r2SCAN gives a (100) slab of scandium indium oxide Sc6In2O (space group Fm-3m) a γ_surf of 1.26 J m-2. r2SCAN predicts that a (201) slab of nickel zinc boride Ni3ZnB2 (space group C2/m) (non-spin-polarized) has a γ_surf of 2.02 J m-2. r²SCANh predicts that Y2O2(O2) (space group P-3m1) has a ΔH_f of -3.12 eV atom⁻¹. HSE06 predicts that Ba4PtO6 (space group R-3c) has a κ_L along the highest-κ_L direction (BTE, HSE06, 300 K) of 2.91 W m⁻¹ K⁻¹.